According to DFT-PBEsol, ordered In0.25Ga0.75Sb0.25As0.75 (#1) (remark: without LO-TO splitting) has a highest optical phonon frequency at Γ of 253 1/cm.
According to MACE-MPA-0 (machine-learned potential), Mg5Pd3 (#65) has a mean atomic volume of 17 A^3/atom.
According to PET-OMat-S (machine-learned potential), Ba8Cu3Au3Zn2 (#1) has a mean atomic volume of 35 A^3/atom.
At the DFT-PBEsol level, GeSn8C (#160) (at a pressure of 0.5 GPa) shows a mean atomic volume of 29 A^3/atom.
At the HSEsol+SOC level, Cr4Ga (I4/m) shows an electronic density of states near the Fermi level (within about 0.2 eV) of 0.460 states/eV per atom.
At the DFT (r2SCAN) level, Co2Ni3Pt5Cu6 (#1) (ordered P1 structure with 41% unlike-atom pairs) shows a net spin moment of 0.4 Bohr magnetons per atom.
According to HSE06+D3, HP1-SiS2 has a unit-cell edge length a of 6.398 Å, a unit cell dimension b of 7.889 Å, a unit cell dimension c of 5.862 Å, a D_calc of 2.131 g/cm3, an average distance from each atom to its closest neighbor of 2.123 Å and a conventional unit cell angle β of 103.7 deg. In experiments on SiS2 (orthorhombic, Ibam), the density is 2.04 g/cm³.
According to DFT (r2SCAN), TiCr2 (Fd-3m) (-2.4% uniaxial strain along [111]) has a unit-cell edge length a of 6.792 Å, a D_calc of 6.444 g/cm3, an average distance from each atom to its closest neighbor of 2.509 Å, a shortest Cr–X distance (X in the first shell) of 2.375 Å, a maximum distance from Cr to its first-shell neighbors of 2.427 Å and a mean lateral strain ε_lat of 0.830 %. In experiments on unstrained TiCr2 (α, C15, MgCu2 type, Fd-3m), a = 6.944 Å (Ti-rich side of homogeneity range).
According to hybrid DFT (HSE06), Sc2GeTe (#122) has a calculated direct band gap of 1.024 eV.
According to hybrid DFT (HSE06), Mn5Fe (#65) has an electronic density of states near the Fermi level (within about 0.2 eV) of 0.346 states/eV per atom, a spin polarization P close to the Fermi level of -26.53 % and a maximum site-projected spin moment of 4.235 Bohr magnetons.
At the DFT (LDA) level, CaCu3O4 (#223) shows a ΔEf of -1.5 eV per atom.
According to hybrid DFT (HSE06), CuNCO (#8) (+1.2% [010] uniaxial strain) has a calculated E_gap of 3.9 eV.